Calculations on monoclinic Ag4In4WO4(SeO4)7 (space group Cm) with r2SCAN yield a cell volume per atom of 15 Å³ per atom.
Calculations on orthorhombic ZrAsSe (space group Immm) with r²SCAN+rVV10 yield a ΔEf of -1.3 eV per atom.
With r2SCAN, we obtain for ilmenite-type magnesium metagermanate a ΔEf of -2.3 eV per atom. Experiment gives MgGeO3 (phase not stated) a formation enthalpy of -1208.3 kJ/mol (298 K).
With r2SCAN, we obtain for a neutral O vacancy defect in orthorhombic HgCd3O4 (space group Pmn21) (O-rich) an E_f of 1.8 eV.
Calculations on cubic LiPdAl2 (space group Fm-3m) with r2SCAN yield a density of 4.99 g cm⁻³, an energy relative to the most stable decomposition products of -24 meV per atom, an energy of cohesion of 3.87 eV per atom and a D(EF) of 0.22 per eV per atom.
With r²SCAN, for its lowest face, we obtain for tetragonal TbTiP (space group P4/nmm) a surface energy of 0.96 J/m^2 and a work function Φ of 2.73 eV.
Calculations on tetragonal CuAu8 (space group I4/mmm) with r2SCAN yield a density of 17.86 g cm⁻³, an energy relative to the most stable decomposition products of 6 meV per atom, an energy of cohesion of 3.48 eV per atom and a D(EF) of 0.27 per eV per atom.
With r2SCAN, we obtain for the (321) surface of Sc4Pd3In (space group Im-3m) a γ_surf of 1.2 J/m^2.